- MoNb4Hf (space group P-3m1, no. 164), (11-20)-oriented surface: r2SCAN work function Φ 4.49 eV
- MoLuC2 (space group P63/mmc, no. 194): r²SCAN with the coupling to phonons Sommerfeld constant γ from r2SCAN 10.14 mJ/(mol K²)
- Rb4O (space group Pbam, no. 55), spin-orbit: if heavy: r2SCAN ρ_ph(300 K) along the most conductive axis 6.72 μΩ cm, ratio of the resistivity along the least conductive direction to that along the most conductive 4.45, electrical resistivity due to phonon scattering at 77 K in the Ziman approximation, using r2SCAN with any correction for spin-orbit interaction 2.86 μΩ cm, temperature coefficient of the phonon-limited resistivity at 300 K (r2SCAN, with any spin-orbit correction) 0.348 % per K, electron transport relaxation time τ_tr at 300 K (Drude model, r2SCAN, incl. any SOC correction) 62.2 fs, plasma energy ħω_p calculated with r2SCAN, including any SOC shift 2.40 eV
- Ga11Cd3Ag3Te20 (space group R3, no. 146): r²SCAN+rVV10 κ_lat along the a axis at 300 K from the phonon Boltzmann equation in r2SCAN 0.93 W m-1 K-1, component of the lattice thermal conductivity tensor along b at 300 K (DFT-r2SCAN, BTE) 0.93 W m-1 K-1, lattice contribution to the c-axis thermal conductivity at 300 K from Boltzmann transport theory at the r2SCAN level 1.00 W m-1 K-1, phonon mean free path at which the normalized cumulative κ_L reaches 0.5 (BTE with r2SCAN, T = 300 K) 156.4 nm, direction-averaged phonon thermal conductivity of the isotopically pure crystal at 300 K from the Boltzmann transport equation with r2SCAN 0.96 W m-1 K-1, 4ph scattering rate Γ_4ph normalised by the total rate for heat-carrying modes at 300 K (BTE with r2SCAN force constants) 16.4 %
- MgMnSn (space group Pnma): r2SCAN crystallographic density D_x 5.14 g cm⁻³, energy relative to competing phases 49 meV atom⁻¹, cohesive energy per atom 2.85 eV per atom, Fermi-level density of states 0.06 per eV per atom
- ordered Mg0.5Cd0.5Sb (space group P212121, no. 19): r2SCAN calculated energy band gap 0.67 eV
- calcite-type GaBO3, temperature: 300: r2SCAN r2SCAN Boltzmann-transport lattice thermal conductivity κ_l along the best-conducting direction at 300 K 17.50 W m-1 K-1, direction-averaged phonon thermal conductivity of the isotopically pure crystal at 300 K from the Boltzmann transport equation with r2SCAN 17.45 W m-1 K-1, 4ph scattering rate Γ_4ph normalised by the total rate for heat-carrying modes at 300 K (BTE with r2SCAN force constants) 2.9 %, phonon mean free path at which the normalized cumulative κ_L reaches 0.5 (BTE with r2SCAN, T = 300 K) 39.1 nm, κ_lat along the a axis at 300 K from the phonon Boltzmann equation in r2SCAN 16.92 W m-1 K-1, component of the lattice thermal conductivity tensor along b at 300 K (DFT-r2SCAN, BTE) 16.92 W m-1 K-1
- Zn3BaGeN4 (space group Cm, no. 8): r²SCAN with the gap of HSE06, with independent particles 193 nm k value of the film 1.29, thin-film refractive index (n) at λ = 193 nm 2.59
- Al2IrOs (space group Fm-3m, no. 225): r2SCAN volume per atom 13.4 Å3/atom
- Na2MgSn (space group P63/mmc), temperature: 600, bands: hse06, carriers: holes, doping: 19: AMSET without the carriers' screening of phonons (r²SCAN's bands fitted to HSE06's, with spin-orbit coupling) Seebeck coefficient calculated with AMSET at 600 K and a hole concentration of 10¹⁹ cm⁻³ 66 μV K⁻¹, AMSET power factor S²σ at optimal hole doping at 600 K 19.8 μW/(cm K²), (S²σ)_max for hole doping along the highest-PF axis (AMSET, T = 600 K) 29.2 μW/(cm K²), AMSET p-type PF_best/PF_worst at 600 K and the optimal doping for the best axis 1000, peak p-type ZT at 600 K with an assumed lattice thermal conductivity 0.55
- Ca3BSb (space group Pm-3m, no. 221): r2SCAN bulk modulus B 40 GPa
- Zn2Ge5N8 (space group Pmn21, no. 31): r2SCAN volume per atom 11.7 Å3/atom
- Cu3SiS4 (space group I-42m, no. 121): r2SCAN bulk modulus B 90 GPa
- Pb7Sb2F20 (space group Imm2): r²SCAN, of the electrons alone, at long wavelengths optical anisotropy Δn 0.028, refractive index n 1.772
- ordered CsIn0.5Ga0.5Te2 (space group C2/c, no. 15): HSE06 calculated energy band gap 2.25 eV
- TeO2 (space group I41/amd): HSE06 total magnetic moment per atom 0.00 μB per atom
- Nb6IrSi (space group Pmna), (131) surface: r2SCAN surface energy per unit area 2.48 J/m^2
- Ni2CoSi6 (space group Cmcm, no. 63): PBEsol G 83 GPa, E-modulus 215 GPa
- In5NaTe8 (space group I-4m2, no. 119): r²SCAN+rVV10 crystallographic density D_x 5.29 g cm⁻³, energy relative to competing phases 37 meV atom⁻¹, cohesive energy per atom 2.93 eV per atom
- HfCuTlS3 (space group Pnma, no. 62): Boltzmann equation in r²SCAN coherence fraction κ_C/(κ_P + κ_C) at 300 K from r2SCAN BTE calculations 18.00 %, r2SCAN Boltzmann-equation mean phonon linewidth relative to frequency at 300 K 5.40 %, average κ_L at 300 K (BTE, r2SCAN) 0.93 W m-1 K-1
- ZnCoRhO4 (space group P4122), temperature: 300: Boltzmann equation in the hybrid HSE06 average lattice thermal conductivity at 300 K from the Boltzmann transport equation (HSE06) 49.40 W m-1 K-1, phonon thermal conductivity κ_ph at 300 K in the direction of poorest heat conduction, calculated with HSE06 49.0 W m-1 K-1, ratio of κ_L along the most conductive direction to that along the least conductive at 300 K (Boltzmann transport, HSE06) 1.03, mean relative phonon linewidth at 300 K (BTE, HSE06) 0.34 %, ratio of coherences' conductivity κ_C to total lattice thermal conductivity at 300 K (Boltzmann equation, HSE06) 0.67 %
- BaGe2TeSe4 (space group I4122, no. 98): r²SCAN+rVV10 volume per atom 30.8 Å3/atom
- Be7Cu6 (space group R-3m, no. 166): r2SCAN total magnetic moment per atom 0.00 μB per atom
- Bi2Sn2Pt2Ir3Hf4ScTe (space group Imm2, no. 44): r2SCAN crystallographic density D_x 12.86 g cm⁻³, energy relative to competing phases 37 meV atom⁻¹